DFT results

compound & space group & case & method & tensile surface stress averaged over directions [N/m] \\
\hline
Ca4Ni3(CN)2C & C2/m & (010) surface, ending in Ca4Ni3(CN)2C over Ca4Ni3(CN)2C & r²SCAN & 0.3 \\